DFT results

We ran DFT (r2SCAN) on Ruddlesden-Popper Zn2K3F7 (+2.4% biaxial strain parallel to (100), zero out-of-plane strain) and found that its ε(0) is 8.6.

When Ag2HfWO6 [R-3] is calculated with r2SCAN+D3(BJ), the ε(0) is 103.9.

We ran DFT-PBEsol on Cd2Rb2F4BrCl [I4mm, tetragonal] and found that its ε(0) is 5.6.

When SrO2 [Pa-3, cubic] is calculated with DFT-PBEsol, the ε(0) is 12.8.

We ran r2SCAN+D3(BJ)-ATM on Cu2Cs2SSe [Amm2, orthorhombic] and found that its ε(0) is 6.9.

We ran DFT-PBEsol on TaLi3S4 [P-43m, cubic] and found that its ε(0) is 3.9.

We ran DFT (r2SCAN) on SnSrO3 [Imma, orthorhombic] and found that its ε(0) is 17.0. Experiment gives SnSrO3 (perovskite, Pnma) a static permittivity of 18 (ceramic, 293 K, at 1 MHz).

When Ag6SrF8 [R-3, rhombohedral] (+1.5% uniaxial strain parallel to [1-100]) is calculated with DFT (r2SCAN) (remark: doubtful), the ε(0) is 10.3.

We ran r2SCAN+D3(BJ)-ATM on ZrLaPO6 [P312, trigonal] and found that its ε(0) is 22.9.

When Rb3FrBr4 [Cmmm, orthorhombic] is calculated with DFT-PBEsol, the ε(0) is 5.8.

We ran DFT-PBEsol on LaSr2NaSe4 [P2/m, monoclinic] (-1.5% biaxial strain parallel to (001), zero out-of-plane strain) and found that its ε(0) is 13.3.

We ran DFT (r2SCAN) on CsH2N [Cm] (-1% biaxial strain in the (100) plane) and found that its ε(0) is 13.8.

We ran DFT-PBEsol on PbHf3O8 [Immm, orthorhombic] ((001) in-plane biaxial strain of -3%) and found that its ε(0) is 26.4.

We ran DFT-PBEsol on Al3As2P [P3m1, trigonal] and found that its ε(0) is 11.1.

We ran DFT (r2SCAN) on BeZnSe2 [I-42d, tetragonal] ([110]–[001] shear strain: +1.5%) and found that its ε(0) is 8.7.

When BiInNa2Cl6 [R3, rhombohedral] is calculated with DFT-PBEsol, the ε(0) is 13.8.

We ran DFT-PBEsol on Bi2SO6 [Ccce, orthorhombic] and found that its ε(0) is 44.2.

When wurtzite GaP [P63mc] (+1.5% biaxial strain in the (11-20) plane) is calculated with BLYP (remark: doubtful), the ε(0) is 13.9. Experimentally, unstrained GaP (zincblende, F-43m) has a static permittivity of 11.1 (298 K).

We ran DFT-PBEsol on Ba2Ga2Al2Se3S5 [P1] and found that its ε(0) is 9.1.

We ran DFT (r2SCAN) on Sn2LiNa3O6 [P1, triclinic] and found that its ε(0) is 6.7.

When YLi2RbCl6 [R-3, rhombohedral] (under 6 GPa) is calculated with SG4, the ε(0) is 6.7.

When CaC4S4 [I41/amd, tetragonal] is calculated with DFT-PBEsol, the ε(0) is 9.3.

We ran DFT-PBEsol on Na4Cl3Br [Pm-3m] and found that its ε(0) is 6.5.

When InTlNa2F6 [R3, rhombohedral] is calculated with DFT (r2SCAN), the ε(0) is 7.8.